Computed values

With LAK on r2SCAN geometries, we obtain for a Ga atom (bonded to 5 O; 3.34 Å from the defect) at an O vacancy holding one H (charge +1; as H on metal; the missing O was bonded to 2 In, 1 Ga and 1 Zn; nearest metals Zn at 2.0 Å, In at 2.2 Å, In at 2.3 Å, Ga at 2.5 Å and In at 3.3 Å) in In-Ga-Zn oxide (amorphous, 1:2:1 metal atomic ratio) (remark: such values missed their lab check; a learned potential made the glass) a NQCC C_Q for Ga-71 of 13.5 MHz.

Calculations on a Ga atom (bonded to 5 O; 3.45 Å from the defect) at interstitial H (charge +1; as a hydroxyl; nearest metals Ga at 2.4 Å, Ga at 2.5 Å, Zn at 2.5 Å, Ga at 2.6 Å and Ga at 3.4 Å) in amorphous Ga-Zn oxide (Ga:Zn = 2:1) with LAK on r2SCAN geometries (remark: such values missed their lab check; a learned potential made the glass; includes a lasting rearrangement of the glass) yield a NQCC C_Q for Ga-71 of 9.6 MHz.

Calculations on a Ga atom (bonded to 5 O at 1.87 to 2.01 Å) in amorphous In-Ga-Zn oxide (In:Ga:Zn = 1:3:2) (defect-free, quenched sample 6) with HSE06 on r2SCAN geometries (remark: such values missed their lab check; a learned potential made the glass) yield a NQCC C_Q for Ga-71 of 9.5 MHz.

Calculations on a Ga atom (bonded to 4 O; 3.48 Å from the defect) at an O vacancy with one H 2.8 Å away (charge -1; as H on metal; the missing O was bonded to 3 Ga; the metals nearest to the vacant site are Ga at 1.5 Å, Ga at 1.6 Å, Ga at 2.5 Å, Zn at 3.3 Å and Zn at 3.7 Å) in amorphous Ga-Zn oxide (Ga:Zn = 1:2) with r²SCAN (remark: such values missed their lab check; a learned potential made the glass; metals trap two of the electrons, and in HSE06 such forms are almost never as stable as charge +1) yield a NQCC C_Q for Ga-71 of 10.9 MHz and an electric-field-gradient (EFG) asymmetry η of 0.67.

Calculations on a Ga atom (bonded to 4 O at 1.83 to 1.96 Å) in amorphous ternary oxide containing gallium and zinc in a mole ratio of 1 to 1 (melt-quench model no. 5, without defects) with r²SCAN (remark: such values missed their lab check; a learned potential made the glass) yield a NQCC C_Q for Ga-71 of -21.3 MHz and an electric-field-gradient (EFG) asymmetry η of 0.88.

With r²SCAN, we obtain for a Ga atom (bonded to 4 O; 3.63 Å from the defect) at an O vacancy with one H 3.4 Å away (charge +1; as H on metal; the missing O was bonded to 1 In and 3 Ga; the metals nearest to the vacant site are Ga at 1.8 Å, Ga at 2.0 Å, Ga at 2.2 Å, In at 2.7 Å and Ga at 3.3 Å) in amorphous ternary oxide containing indium and gallium in a mole ratio of 1 to 2 (remark: such values missed their lab check; a learned potential made the glass) a NQCC C_Q for Ga-71 of -20.7 MHz and an electric-field-gradient (EFG) asymmetry η of 0.49.

With LAK on r2SCAN geometries, we obtain for a Ga atom (neighbours O at 1.87, 1.90, 1.93 and 2.06 Å; H at 1.75 Å; nearest metal In at 3.17 Å; 1.75 Å from the defect) at an O vacancy holding two H (charge +2; as one H on metal and a hydroxyl; the missing O was bonded to 1 In and 2 Ga; nearest metals Ga at 1.8 Å, Ga at 2.0 Å, In at 2.6 Å, In at 3.3 Å and In at 3.3 Å) in amorphous ternary oxide containing indium and gallium in a mole ratio of 2 to 1 (remark: such values missed their lab check; a learned potential made the glass; includes a lasting rearrangement of the glass) a NQCC C_Q for Ga-71 of 23.4 MHz and an electric-field-gradient (EFG) asymmetry η of 0.64.

With r²SCAN, we obtain for a Ga atom (bonded to 4 O; 3.82 Å from the defect) at an O vacancy (charge 0; the missing O was bonded to 3 Ga; nearest metals Ga at 1.7 Å, Ga at 1.7 Å, Ga at 2.1 Å, Ga at 3.1 Å and Ga at 3.2 Å) in amorphous Ga2O3 (remark: such values missed their lab check; a learned potential made the glass; the sign means little, as η is near 1) a NQCC C_Q for Ga-71 of 21.9 MHz and an electric-field-gradient (EFG) asymmetry η of 0.97.

With HSE06 on r2SCAN geometries, we obtain for a Ga atom (bonded to 4 O; 2.97 Å from the defect) at interstitial H (charge -1; as H on metal; nearest metals In at 1.9 Å, In at 1.9 Å, In at 2.8 Å, Ga at 3.0 Å and Ga at 3.1 Å) in In-Ga-Zn oxide (amorphous, 2:3:1 metal atomic ratio) (remark: such values missed their lab check; a learned potential made the glass; usually not the lowest form at this charge; includes a lasting rearrangement of the glass) a NQCC C_Q for Ga-71 of -14.7 MHz.

With r²SCAN, we obtain for a Ga atom (bonded to 5 O at 1.86 to 2.08 Å) in amorphous ternary oxide containing gallium and zinc in a mole ratio of 5 to 1 (melt-quench model no. 5, without defects) (remark: such values missed their lab check; a learned potential made the glass) a NQCC C_Q for Ga-71 of -19.2 MHz and an electric-field-gradient (EFG) asymmetry η of 0.63.

With HSE06 on r2SCAN geometries, we obtain for a Ga atom (bonded to 6 O; to 5 O without the defect; 3.98 Å from the defect) at an O vacancy with one H 2.2 Å away (charge -1; as H on metal; the missing O was bonded to 4 In; the metals nearest to the vacant site are In at 1.8 Å, In at 2.0 Å, In at 2.4 Å, In at 2.6 Å and In at 3.7 Å) in In-Ga-Zn oxide (amorphous, 3:1:1 metal atomic ratio) (remark: such values missed their lab check; a learned potential made the glass; it may ionize in a larger cell; metals trap two of the electrons, and in HSE06 such forms are almost never as stable as charge +1) a NQCC C_Q for Ga-71 of -12.3 MHz.

Calculations on a Ga atom (neighbours O at 1.83, 1.85, 1.87 and 1.91 Å; nearest metal Ga at 3.19 Å; 2.42 Å from the defect) at interstitial H (charge +1; as a hydroxyl; nearest metals Ga at 2.3 Å, Zn at 2.3 Å, Ga at 2.4 Å, Ga at 2.5 Å and In at 2.8 Å) in In-Ga-Zn oxide (amorphous, 1:4:1 metal atomic ratio) with HSE06 on r2SCAN geometries (remark: such values missed their lab check; a learned potential made the glass) yield a NQCC C_Q for Ga-71 of 20.4 MHz and an electric-field-gradient (EFG) asymmetry η of 0.56.

With LAK on r2SCAN geometries, we obtain for a Ga atom (bonded to 4 O; 3.39 Å from the defect) at an O vacancy (charge 0; the missing O was bonded to 1 Ga and 3 Zn; nearest metals Zn at 1.6 Å, Ga at 1.7 Å, Zn at 2.3 Å, Zn at 2.5 Å and In at 3.2 Å) in amorphous In-Ga-Zn oxide (In:Ga:Zn = 3:2:1) (remark: such values missed their lab check; a learned potential made the glass) a NQCC C_Q for Ga-71 of 19.7 MHz.

Calculations on a Ga atom (bonded to 6 O; 3.87 Å from the defect) at interstitial H (charge -1; as H on metal; nearest metals Ga at 1.5 Å, In at 2.3 Å, Ga at 3.2 Å, In at 3.3 Å and Ga at 3.3 Å) in amorphous ternary oxide containing indium and gallium in a mole ratio of 1 to 1 with HSE06 on r2SCAN geometries (remark: such values missed their lab check; a learned potential made the glass; usually not the lowest form at this charge) yield a NQCC C_Q for Ga-71 of 6.3 MHz.

With r²SCAN, we obtain for a Ga atom (bonded to 4 O; 2.38 Å from the defect) at an O vacancy (charge +2; the missing O was bonded to 3 Ga; nearest metals Ga at 1.8 Å, Ga at 2.3 Å, Ga at 2.4 Å, Ga at 2.5 Å and In at 3.5 Å) in amorphous ternary oxide containing indium and gallium in a mole ratio of 1 to 5 (remark: such values missed their lab check; a learned potential made the glass) a NQCC C_Q for Ga-71 of -16.8 MHz and an electric-field-gradient (EFG) asymmetry η of 0.66.

Calculations on a Ga atom (bonded to 4 O; 2.41 Å from the defect) at interstitial H (charge -1; as a hydroxyl; nearest metals Ga at 2.4 Å, Zn at 2.4 Å, In at 2.5 Å, In at 2.8 Å and Ga at 3.3 Å) in amorphous InGaZnO4 (cooled at 3 K/ps) with r²SCAN (remark: such values missed their lab check; a learned potential made the glass; it may ionize in a larger cell; metals trap two of the electrons, and in HSE06 such forms are almost never as stable as charge +1; includes a lasting rearrangement of the glass; the sign means little, as η is near 1) yield a NQCC C_Q for Ga-71 of 11.1 MHz and an electric-field-gradient (EFG) asymmetry η of 0.99.

With r²SCAN, we obtain for a Ga atom (bonded to 4 O at 1.83 to 1.89 Å) (the highest in coupling of 3 such) in In-Ga-Zn oxide (amorphous, 1:3:6 metal atomic ratio) (melt-quench model no. 5, without defects) (remark: such values missed their lab check; a learned potential made the glass) a NQCC C_Q for Ga-71 of 14.1 MHz and an electric-field-gradient (EFG) asymmetry η of 0.84.

Calculations on a Ga atom (bonded to 4 O at 1.81 to 1.91 Å) in amorphous Ga-Zn oxide (Ga:Zn = 1:5) (defect-free, quenched sample 3) with HSE06 on r2SCAN geometries (remark: such values missed their lab check; a learned potential made the glass) yield a NQCC C_Q for Ga-71 of 23.1 MHz.